Simulation summary

Task: estimate the r2SCAN with a full core hole result for an O atom (neighbours Ga at 1.89 Å (which has 4 O), In at 2.12 Å (3 O), In at 2.15 Å (5 O); 3.39 Å from the defect) at an O vacancy (charge 0; the missing O was bonded to 2 In and 2 Zn; nearest metals In at 1.5 Å, Zn at 2.3 Å, In at 2.3 Å, Zn at 3.3 Å and Ga at 3.4 Å) in amorphous InGaZnO4 of low density (5.24 g/cm³) (1 eV broadening, energy scale calibrated to ZnO's measured peak) (remark: not checked against measurements; a learned potential made the glass).
Answer: σ_peak (O K-edge absorption, 1st of 3 peaks) 0.80 Mb, oxygen K-edge photoabsorption cross section at peak 2 of 3 1.03 Mb and O K-edge XAS peak height (absolute cross section, 3rd of 3 peaks) 0.45 Mb